Calculated properties

At the r2SCAN level, interstitial F at the coincidence heterointerface joining Al-terminated θ-phase CuAl2(001) to N-terminated WC-structured TaN(0001) (1.08 nm² of interface per solute atom, surface cell ratio 3:15, relative rotation 15°, residual TaN strain 0.1% / -3.7%) (remark: not checked against measurements; an idealized interface, with no sites tried inside the TaN; it's nearly two separate defects in one place; the fracture surfaces are metastable; the host has moments that may be an artifact; the conductor would break within itself first) shows a free-surface segregation energy from an interstitial site in bulk CuAl2 (negative if bound), solute on the CuAl2 fracture surface of -1.66 eV.
According to HSE06, N_O defect near the interface between amorphous HfO2 and the amorphous InGaZn4O7 beneath it (6.5 Å into the amorphous InGaZn4O7 from interface 2, at a site bonded to 1 Ga + 1 In + 2 Zn, Fermi level at the VBM of amorphous InGaZn4O7, against N2 molecules and O2 molecules) (remark: one site in one model; includes a wider rearrangement of the stack; not converged with the cell's size; an unsure charge correction; not checked against measurements) has a formation energy for a defect charge of +5 of -5.17 eV, a formation energy for a defect charge of +4 of -2.58 eV and a formation energy for a defect charge of +3 of -0.76 eV.
According to optB88-vdW//rev-vdW-DF2, cyclo[CH2CH2CH2CH2CH2CH]* → cyclo[CH2CH2CH2CH2CHCH]* + H* on Ir(100) (remark: not checked against measurements) has an energy change of the surface reaction, each species adsorbed on its own of -0.50 eV.
According to DD-RSH-CAM, Re on Ti's site in Pb2ZrTiO6 (R3m) (remark: a charge may not be stable) has a spectral width of the emission at room temperature (e⁻ capture, initial q = +1) of 0.68 eV.
According to r2SCAN, fluorine at an interstitial site in Aurivillius-phase SrBi2Ta2O9 (Cmc21) (remark: the guest may have taken a host atom's site) has a fluorine Bader net charge at a total defect charge of +4 of -0.78 e, a fluorine Bader net charge at a total defect charge of +3 of -0.78 e and a fluorine Bader net charge at a total defect charge of +1 of -0.82 e.
According to LC-ωPBE-D3(BJ)/SMD//B3LYP-D4, Si–N bond cleavage by F⁻ in the silicon nitride cluster model Si(NH2)3-NH2 in aqueous solution (associative pathway, 2 additional explicit waters, etchant concentration 1 mol/L) (remark: this method missed its lab check) has a Gibbs energy change ΔG for forming the prereaction complex from the separated reactants at 25 °C of 30.3 kJ/mol, a Gibbs energy of activation Δ‡G for TS1 measured from the isolated reactants (formation of the Si-F bond, 25 °C) of 74.3 kJ/mol, a ΔG of the first intermediate (adduct) vs. separated reactants at 25 °C of 52.6 kJ/mol, a Gibbs free energy of the second transition state (H transfer) relative to the separated reactants at 25 °C of 50.9 kJ/mol, a relative Gibbs energy of the adduct INT2 (25 °C, separated reactants as zero) of 42.1 kJ/mol and a Gibbs free energy of TS3 (Si-N bond cleavage) relative to the separated reactants at 25 °C of 72.5 kJ/mol.
At the RPBE level, diffusion of the pair of substitutional Mn and a vacancy on Rh sites in bulk CsCl-type RhAl (remark: not checked against measurements) shows a diffusion barrier of 3.22 eV.
According to RPBE ΔSCF on r²SCAN+rVV10 geometries, a Si atom (in C5H16NSi2; bonded to N and 3 C) of reacted SiMe3(NHSiMe3) (split into C5H16NSi2 (on Pt) and CH3 (on Pt)) on clean (111) surface of platinum (at a coverage of 0.94/nm²) (remark: not checked against measurements; other products may be lower) has a core-level Si 2p3/2 binding-energy shift (relative to Si bonded to N and 3 C in gaseous SiMe3(NHSiMe3), after adding the adsorbate-free surface's work function) of 0.21 eV.
According to rev-vdW-DF2, the band of the O-H stretch of OH bonded to Hf (the 3rd highest in wavenumber of 3 such; one mode per cell) at the reacting site after the step O-HfCl(OH)2* + H2O → O-Hf(OH)3* + HCl (earlier: HfCl4 binds at O-H and loses Cl as HCl, then H2O replaces the grafted group's Cl with OH, releasing HCl (twice)) on hydroxylated α-cristobalite SiO2(101) (single silanols, 4.9 OH/nm²) (cell area 1.6 nm²) (remark: not checked against measurements; the product may have lower forms) has an IIR per cell (E ⊥ surface) of 20 km/mol.
According to ωB97X-D3(BJ), the transition state for gas-phase ligand exchange between SiH2I2 and Ga(CH3)3 to give SiHI2CH3 and GaH(CH3)2 (singlet PES) has a magnitude of the imaginary vibrational frequency of 183 cm-1, a Si–Ga distance for the extra bond between the two reactants of 2.62 Å, a Si-Ga MBO (additional reactant–reactant bond) of 0.27 and a Hirshfeld partial charge summed over the first reactant's atoms of -0.13 e.
According to r²SCAN + T-matrix and Boltzmann transport, nitrogen replacing oxygen in monoclinic HfO2 (P21/c) (3-coordinated O site, defect charge +4, 1 unpaired electron, N off-centre in a vacancy–interstitial-like configuration, phonon scattering by free carriers omitted, defect density 1×10²⁰ cm⁻³, directional average) (remark: this method missed its lab check on dopants that give free carriers; the defect's scattering is probably a little low; leaves out scattering by the defect's spin or reorientation; the host's anharmonic force constants fit less well than usual) has a lattice contribution to thermal conductivity at room temperature including boundary scattering with Lb = 20 nm of 4.25 W/m-K, a lattice contribution to thermal conductivity at room temperature including boundary scattering with Lb = 100 nm of 6.16 W/m-K and a lattice contribution to thermal conductivity at room temperature including boundary scattering with Lb = 1000 nm of 8.42 W/m-K.
According to HSE06 on r²SCAN+rVV10 geometries, polar orthorhombic (Pca21) ZrO2 with Al on 3.12% of the cation sites and Cl on 1.56% of the anion sites (stress-free, one quasi-random Zr31AlO63Cl cell, uniform polarization reversal with the polar and spacer layers swapping roles) (remark: not checked against measurements) has a transition-state energy for polarization switching, relative to the initial polar state of 35.8 meV per formula unit.
At the HSE06 ΔSCF on r²SCAN+rVV10 geometries level, a W atom (in F5W; bonded to 5 F, and to O of the surface) of the adsorbed product of the step O-H* + WF6 → O-WF5* + HF on AlN(10-10) with one OH adsorbed at each top-layer Al site and one H at each top-layer N site (at a coverage of 1.08/nm²) (remark: its lab check passed, but had no case like this; the surface is metastable, as it has a lower form; its calibration, in a metal, may not carry over; the product may have lower forms; less sure, as electrons probably drifted into a level that the hole pulls down; functionals disagree widely; less sure for a transition metal in a compound) shows an EB(W 4f7/2) (adsorbate-free surface E_vac = 0, calibrated to one experimental line) of 43.22 eV.
According to r2SCAN, a free-standing [10-10] NW (diameter 0.44 nm) of Ta2N (P-3m1) (6 atoms per unit cell, composition Ta4N2) (remark: magnetic here, unlike the bulk, perhaps spuriously) has a mean bond-length relaxation (d_relaxed − d_ideal)/d_ideal from the ideal cut of -2.5 % and a maximum wire width measured from nucleus to nucleus of 2.3 Å.
At the RPBE level, Ti on the Ru site at the coincidence interface between RuAl(110) and Si-terminated 3C-SiC(111) (1.64 nm² of interface per solute atom, surface cell ratio 13:20, relative rotation 16.1°, residual SiC strain 0.8% / -1.3%) (remark: the same calculation in r2SCAN missed its lab check; an idealized interface, with no sites tried inside the SiC) shows a change in Griffith work of interfacial separation per solute atom (Rice-Wang, negative if embrittling), solute on the RuAl fracture surface of -0.38 eV.
According to r2SCAN, vacancy-mediated silicon diffusion in W (Pm-3n) (substitutional on the W site, paired with V_W) has a QTAIM (Bader) net atomic charge of Si at the saddle point of -0.44 e, a magnetic moment of Si at the transition state of 0 μ_B, a relaxation volume at the saddle point of -9.5 Å3 and a minimum Si-W distance at the transition state of 2.49 Å.
According to r²SCAN+rVV10, one HF molecule in SiOₓ glass (x = 1.5, simulated as Si44O66) (guest stationary in the most stable position of one cell, its centre 2.63 Å from the nearest atom of the empty glass, nearest guest–host pair H–O at 1.70 Å) (remark: the glass is a bond-switching model) has a net Bader charge on the molecule of -0.04 e, a molecular bond length of 0.952 Å, a Δr_max of the host atoms of 0.06 Å and a glass deformation energy E_def of 0.05 eV.
According to optB88-vdW//rev-vdW-DF2, the reaction Al(N(CH3)2)2(Cp)* → Al(N(CH3)2)2* + (Cp)* on Al/Ru-terminated RuAl(110) (remark: the same calculation in rev-vdW-DF2 missed its lab check) has a transition-state level on the energy profile, with the gas-phase reactant as zero of -3.19 eV.
According to HSE06 on r²SCAN geometries, an O atom (bonded to 2 In and 2 Zn; 3.51 Å from the defect) at an O vacancy (charge 0; the missing O was bonded to 4 In; nearest metals In at 1.4 Å, In at 2.0 Å, In at 2.4 Å, In at 2.5 Å and Zn at 3.3 Å) in amorphous In-Zn oxide (In:Zn = 1:1) (remark: such values missed their lab check; a learned potential made the glass) has a ¹⁷O NMR quadrupolar coupling parameter C_Q of 2.15 MHz.
According to r2SCAN, a Zn atom (bonded to 3 O and 1 H; to 3 O without the defect; 1.70 Å from the defect) at an O vacancy with one H 2.8 Å away (charge -1; as H on metal; the missing O was bonded to 2 Ga and 1 Zn; the metals nearest to the vacant site are Ga at 1.5 Å, Zn at 1.9 Å, Ga at 2.1 Å, Zn at 3.3 Å and Ga at 3.4 Å) in Ga-Zn-O in the amorphous phase (Ga:Zn at. ratio 1:1) (remark: such values missed their lab check; a learned potential made the glass; metals trap two of the electrons) has a C_Q (e²qQ/h) of ⁶⁷Zn of -19.3 MHz and an EFG tensor asymmetry of 0.16.
At the HSE06-D3(BJ)//r²SCAN+rVV10 level, the reaction NH2(g) + H* → NH3(g) (abstraction by a radical) at a surface C atom on H-covered diamond(001)-2×1 (1.01 nm² cell) (remark: not checked against measurements) shows a reactant adsorption energy (negative if bound) of -0.14 eV, a reaction energy from separated reactants to separated products of -0.22 eV, a product-complex energy relative to the separated reactants (products adsorbed, not yet desorbed) of -0.45 eV and a product desorption energy of 0.23 eV.
According to RPBE//rev-vdW-DF2, CH3O* on Al-terminated D0₂₃ (tI16) ZrAl3(110) (remark: the same calculation in rev-vdW-DF2 missed its lab check) has a formation energy relative to CH4(g), H2O(g) and H2(g) of -0.01 eV.
According to ωB97M-V/SMD//B3LYP-D4, the splitting of the Si–Si bond of the SiGe model cluster SiF3-Si(SiH3)2GeH3 on reaction with the F⁻ anion under aqueous conditions (associative pathway, 3 additional explicit waters, etchant concentration 1 mol/L) (remark: this method missed its lab check) has a ΔG of the first intermediate (adduct) vs. separated reactants at 25 °C of -25.5 kJ/mol, a ΔG‡(TS2) with respect to the separated reactants for Si–O bond formation at 25 °C of -5.8 kJ/mol, a relative Gibbs energy of the adduct INT2 (25 °C, separated reactants as zero) of -16.2 kJ/mol, a relative Gibbs energy of IM3 at 25 °C (bond broken, new group bound to the center, separated reactants = 0) of 0.8 kJ/mol and a Gibbs free energy of the product complex relative to the separated reactants at 25 °C of -120.2 kJ/mol.
According to rev-vdW-DF2 on r²SCAN+rVV10 geometries, one H atom on free-standing graphene with a two-atom vacancy (remark: r2SCAN+rVV10 missed the one such barrier measured; partly strain, at r2SCAN+rVV10's lattice constant) has an E(TS) − E(sheet) − E(free atom) for passage through the sheet of -2.26 eV, a transition-state energy for passing through the sheet, relative to ½ H2 of 0.16 eV and an ETS for crossing the sheet vs an adatom on the pristine sheet of -1.32 eV.
According to HSE06, Si on C's site next to interstitial O in 4H-SiC (P63mc) (4H polytype, charge -1, spin 1/2, on the hexagonal site of C, about Cs symmetry) (remark: this charge is never the stable one) has a spin population summed over all C atoms of 0.20 electrons, a spin population summed over all O atoms of 0.14 electrons and a spin population summed over all Si atoms of 0.65 electrons.
At the r²SCAN+rVV10 with HSE06 band edges level, gadolinium replacing lead in galena (PbS) (Δμi = 0 for all elements, relative to the elemental phases) (remark: the guest's 4f shell is frozen; not checked against measurements) shows an E_form (EF at midgap) of -4.22 eV and a favored charge state for the Fermi level at the gap center of 1 e.
According to ωB97M-V/C-PCM//B3LYP-D4, the cleavage of the Al–O bond by H2SO4 in water for the Al(OH)2(H2O)-OAl(OH)2(H2O) cluster model of Al2O3 (3 extra explicit H2O, [preassociated etchant] = 1 M, via initial coordination of the entering group to the metal) (remark: this method missed its lab check; includes the metal's uptake of water; the metal may hold too few waters; forms with a further bridge, which can be much lower, were left out) has a Gibbs energy change ΔG for forming the prereaction complex from the separated reactants at 25 °C of -101.1 kJ/mol, a relative Gibbs energy of TS1 (Al-O bond forming and H transfer, 25 °C, separated reactants taken as zero) of -65.0 kJ/mol and a Gibbs free energy of the product complex relative to the separated reactants at 25 °C of -106.1 kJ/mol.
According to r²SCAN+rVV10, a short-circuited thin-film capacitor of (001)-oriented P4mm KNbO3 contacted by the SrO planes of two SrMoO3(001) electrodes (17 cation planes thick, ending in NbO2, cubic perovskite SrMoO3 strained to fit the film, started as one domain, polarity named as it started, at the interface that the polarization points away from) (remark: not checked against measurements; the film split into two opposed domains, so its polarization and field are only means) has a distance between the film's outermost cation plane and the first electrode plane of 2.06 Å, an intralayer buckling of the electrode's 1st layer of 0.03 Å, a Q_Bader/A of the electrode's nearer half of 1.29 e/nm², a mean Bader charge on the outermost oxygen atoms of the film of -1.30 e and a maximum protrusion of film oxygen beyond the film's outermost cations of 0.20 Å.
At the r²SCAN+rVV10 level, an uncharged 180° domain wall in SnS-type GeSe monolayer (at +4% strain along the armchair axis with the other axis held, started on a row with an upper metal, two walls per 10 cells) (remark: not checked against measurements; the wall may be at a saddle, and functionals differ widely) shows a domain wall formation energy (< 0 when stripe domains are lower in energy) of 201.68 meV/Å, a wDW from the steepest inter-row gradient of 4.2 Å and a polar displacement ratio u_max/u0 (peak between walls over uniform layer) of 1.08.
According to r²SCAN molecular dynamics, one impact of a neutral 25 eV Br atom on Si(100)-(2×1):Br with one Br per dimer Si atom (normal incidence, b(Br) = 0.93 Å and b(Si) = 0.70 Å, with Br 2.1 Å above the top and Si at it, Ts = 0 K) (remark: one trajectory, not a mean) has a largest depth attained by Br along the inward normal from the uppermost host atom (negative above it) of -0.45 Å, a shortest distance reached between the projectile and any bromine atom of 1.70 Å, a shortest distance reached between the projectile and any silicon atom of 2.02 Å, a maximum Si recoil energy in the slab of 2.06 eV and a maximum Br recoil energy in the slab of 13.55 eV.
At the PBEsol on rescaled r²SCAN geometries level, F trapped at a vacancy of C in MoC (P-6m2) (F next to 6 Mo and 8 C, including the vacancy's formation, F taken from F2 gas, removed C referred to the pure element) (remark: not checked against measurements) shows a heat of solution without zero-point correction of -0.23 eV and an E_sol incl. r2SCAN ZPE of -0.20 eV.
According to r2SCAN, an interstitial carbon atom paired with a substitutional phosphorus atom on the molybdenum site in Mo (Im-3m) (supercell size: 108 sites) (remark: not checked against measurements; the interaction reaches far, so further shells and periodic images may matter; only an order of magnitude, with no vibrational entropy) has a base-10 logarithm of the mass-action constant for pair formation at 100 °C (dilute solution, concentrations per host atom) of 12.6 and a base-10 logarithm of the mass-action constant for pair formation at 400 °C (dilute solution, concentrations per host atom) of 7.1.